Simulation summary

orthorhombic La$_{2}$Ni$_{2}$Ga (Cmmm) by DFT-r2SCAN → real dielectric function ε$_{1}$(633 nm) -3.0, imaginary relative permittivity (2nk) at 633 nm 22
Cl8KNpZn2 (R-3) by r2SCAN+U → ⟨V$_{Bader}$⟩(K) 25.7 Å^3, ⟨V$_{Bader}$⟩(Zn) 12.7 Å^3, ⟨V$_{Bader}$⟩(Np) 21.3 Å^3, ⟨V$_{Bader}$⟩(Cl) 32.9 Å^3
BaMgSnTe3 (P21/m) by r2SCAN+rVV10 → average QTAIM charge of Ba 1.41 e, average QTAIM charge of Mg 1.60 e, average QTAIM charge of Sn 0.73 e, average QTAIM charge of Te -1.25 e
tetragonal CaY$_{3}$Pd$_{4}$ (P4/mmm) by DFT-r2SCAN → Drude plasma frequency 5.74 eV, RMS Fermi velocity 7.18 ×10⁵ m/s, figure of merit ρ$_{0λ}$ 11.2 ×10⁻¹⁶ Ω m², ω$_{p}$,min 5.67 eV, ω$_{p}$,max 5.78 eV, product of bulk resistivity and mean free path (ρ$_{0λ}$) along the optimal axis 11.1 ×10⁻¹⁶ Ω m²